Calculated properties

When AlBAs2 (space group P-4m2) is calculated with MACE-MPA-0 (machine-learned potential) (remark: doubtful: the cell and its end members may not have kept one structure), the ΔE_mix vs. F-43m BAs and F-43m AlAs is 220.9 meV/atom.
We ran GGA-PBEsol on Al3BAs4 (space group P-43m, no. 215) and found that its ΔE_mix vs. F-43m BAs and F-43m AlAs is 132.8 meV/atom.